Computed values

According to PBEsol, Fe₃LiNa₂O₆ [C2/m] (remark: doubtful: the cell and its end members may not have kept one structure) has an energy of mixing from NaFeO2 and LiFeO2 in the R-3m structure of -19.15 meV/atom.